Computed values

amorphous indium gallium zinc oxide with In:Ga:Zn = 4:2:3 by r2SCAN (remark: a learned potential made the glass) → share of linked metal-oxygen polyhedra that share a corner 79 %, share of linked metal-oxygen polyhedra that share an edge 20 %, share of linked metal-oxygen polyhedra that share a face 0 %
amorphous indium gallium zinc oxide with In:Ga:Zn = 2:1:2 by r2SCAN (remark: a learned potential made the glass) → share of linked metal-oxygen polyhedra that share a corner 79 %, share of linked metal-oxygen polyhedra that share an edge 20 %, share of linked metal-oxygen polyhedra that share a face 0 %
a-InNbO_x (In:Nb = 5:1) by r2SCAN (remark: a learned potential made the glass; not checked against measurements) → share of linked metal-oxygen polyhedra that share a corner 70 %, share of linked metal-oxygen polyhedra that share an edge 29 %, share of linked metal-oxygen polyhedra that share a face 1 %
amorphous In2O3 by r2SCAN (remark: a learned potential made the glass) → share of linked metal-oxygen polyhedra that share a corner 68 %, share of linked metal-oxygen polyhedra that share an edge 31 %, share of linked metal-oxygen polyhedra that share a face 1 %